Simulation summary

Q: What does r2SCAN on HSE06 geometries give for a tantalum–yttrium defect pair (TaHf–YHf) in o-HfO2 in Pca2_1, #29 (charge +1, spin 1/2, about C1 symmetry, nucleus: O with 2 Hf at 2.11 to 2.15 Å, 1 Y at 2.37 Å and 1 O at 2.38 Å, with the most spin) (remark: the electron may be partly the host's own; in a test radical the isotropic part was over 25% off the all-electron value)?
A: The isotropic ¹⁷O HFCC is -77.3 MHz and the ¹⁷O dipolar hyperfine coupling T (A∥ = a_iso + 2T) is -89.4 MHz.

Q: What does PBEsol on HSE06 geometries give for a gallium–gallium defect pair (GaAl–GaAl) in α-Al2O3 in R-3c, #167 (charge +1, spin 1/2, about C1 symmetry, nucleus: O with 3 Al at 1.85 to 2.01 Å and 1 Ga at 1.89 Å, 2.89 Å from the atom with the most spin)?
A: The isotropic ¹⁷O HFCC is 0.09 MHz, the ¹⁷O dipolar hyperfine coupling T (A∥ = a_iso + 2T) is -4.91 MHz, the ¹⁷O quadrupole coupling constant is -2.96 MHz and the net spin within the atom's Voronoi cell is 0.028 electrons.

Task: estimate the r2SCAN on HSE06 geometries result for an yttrium dopant on a zirconium site (YZr) in monoclinic ZrO2 in P2_1/c, #14 (charge +1, spin 1, about C1 symmetry, nucleus: O with 2 Zr at 2.12 to 2.14 Å, 1 O at 2.26 Å and 1 Y at 2.26 Å, 2.65 Å from the atom with the most spin) (remark: a lower, rearranged state exists; in a test radical the isotropic part was over 25% off the all-electron value).
Answer: isotropic ¹⁷O HFCC -41.9 MHz and ¹⁷O dipolar hyperfine coupling T (A∥ = a_iso + 2T) -35.0 MHz

Q: What does hybrid DFT (HSE06) give for N on O's site next to Sr on Hf's site in HfZrO4 in Pc (polar orthorhombic phase, Hf and Zr in alternate (001) planes, charge 0, spin 1/2, on the O site with 2 Hf and 1 Zr at a mean 2.11 Å, about C1 symmetry, nucleus: O with 2 Hf at 1.99 to 2.18 Å and 1 Zr at 2.12 Å, 2.72 Å from the atom with the most spin)?
A: The isotropic ¹⁷O HFCC is -6.79 MHz, the ¹⁷O dipolar hyperfine coupling T (A∥ = a_iso + 2T) is -3.31 MHz, the ¹⁷O quadrupole coupling constant is 0.95 MHz, the quadrupole asymmetry parameter is 0.65, the net spin within the atom's Voronoi cell is 0.018 electrons and the local s-channel spin population (PAW-sphere projection) is 0.001 electrons.